Calculated properties

trigonal BaYPd2Ga2 (P-3m1), (11-20)-oriented surface, 9.0 Å film; SCAN+rVV10; WF: 3.25 eV
TiVCoAl (F-43m), (110) surface, 10.5 Å film; r2SCAN+rVV10; WF: 4.42 eV
tetragonal Mo2Ni (I4/mcm), (101)-oriented surface, 5.5 Å film; DFT-LDA; WF: 4.79 eV
tetragonal CrCo5Al4 (P4/mmm), (101)-oriented surface, 11.1 Å film; GGA-PBEsol; WF: 4.18 eV
orthorhombic scandium digermanide (Cmcm), (001)-oriented surface, 3.8 Å film; r2SCAN meta-GGA; WF: 3.80 eV
rhombohedral Ti2W3 (R-3m), (0001)-oriented surface, 13.7 Å film; r2SCAN meta-GGA; WF: 3.49 eV
V3Cr2Ru (P4/mmm), (110) surface, 4.1 Å film; r2SCAN meta-GGA; WF: 4.61 eV
tetragonal V8Ir (I4/mmm), (100)-oriented surface, 8.9 Å film; r2SCAN+SOC; WF: 3.98 eV
tetragonal V5RhPt4 (P4/mmm), (110)-oriented surface, 7.6 Å film; HSE06 hybrid DFT; WF: 4.76 eV
hexagonal Zr3IrRh2Zn3 (P-62m), (10-10)-oriented surface, 18.8 Å film; optB88-vdW; WF: 3.58 eV
TiGa2, (001) thin film, about 12 Å thick; HSE06 hybrid DFT; WF: 4.07 eV
tetragonal Nb2Si (I4/mcm), (100)-oriented surface, 9.2 Å film; GGA-PBEsol; WF: 3.70 eV
ThNiAl (P-62m), (10-10) surface, 12.0 Å film; MGGAC; WF: 2.91 eV
Pt3Au2Cu4 (C2/m), (001) surface, 15.6 Å film; GGA-PBEsol; WF: 5.22 eV
orthorhombic V5Mn6Si (Cmmm), (010)-oriented surface, 6.0 Å film; GGA-PBEsol (remark: doubtful); WF: 5.04 eV
orthorhombic In3B2PAs4 (Imm2), (100)-oriented surface, 7.6 Å film; r2SCAN+D4; WF: 4.51 eV
tetragonal Rh2AgGa2 (P4/mbm), (100)-oriented surface, 10.6 Å film; HSE06 hybrid DFT (remark: doubtful); WF: 4.35 eV
tetragonal Ti3MoGa2 (P4/mmm), (110)-oriented surface, 9.0 Å film; r2SCAN+SOC; WF: 4.55 eV
MoSeTe, As(Te) center in a sheet, 1 in 12; GGA-PBEsol (remark: doubtful); WF: 4.97 eV
tetragonal Ru3Ir2NiAl2 (P4/mmm), (110)-oriented surface, 7.7 Å film; HSE06 hybrid DFT; WF: 5.06 eV
monoclinic CrFe5Ni6 (C2/m), (100)-oriented surface, 6.1 Å film; BEEF-vdW (remark: doubtful); WF: 5.15 eV
Y4PdZn2Al, (10-10) thin film, about 7 Å thick ({211} on the underlying cubic axes), with In for the outermost Al; GGA-PBEsol; WF: 3.31 eV
orthorhombic Pd2PtGe2 (Cmc2_1), (010)-oriented surface, 20.4 Å film; r2SCAN+SOC; WF: 4.61 eV
tetragonal Ti3WNi2 (P4/mmm), (101)-oriented surface, 11.7 Å film; HSE06 hybrid DFT; WF: 4.05 eV